Computed values

| formula | functional | E − E_start [eV] |
|---|---|---|
| Si: silicon with 1 P added and 3 Si removed, in charge state −1, structure d1e729 | r²SCAN | -0.60 |